First-principles data

short-circuited Mo(110)/Pca2_1-Hf<sub>0.5</sub>Zr<sub>0.5</sub>O<sub>2</sub>(001)/Mo(110) heterostructure, 8 cation planes thick, ordered alloy, bcc Mo strained to fit the film, abrupt single-domain model, polarization counted from cubic fluorite, with Ta in place of the metal of the electrode's first plane at its top interface, polarized away from the top interface, at the interface that the polarization points away from by r²SCAN+rVV10 (remark: not checked against measurements) → N<sub>contacts</sub>/A for O(film)–Ta(electrode) 20.2 per nm², d<sub>min</sub>(O_film–Ta_electrode) 2.07 angstrom, average contact length d<sub>avg</sub> from oxygen in the film to tantalum in the electrode 2.19 angstrom, N<sub>contacts</sub>/A for Hf(film)–Ta(electrode) 16.4 per nm², d<sub>min</sub>(Hf_film–Ta_electrode) 3.01 angstrom, average contact length d<sub>avg</sub> from hafnium in the film to tantalum in the electrode 3.59 angstrom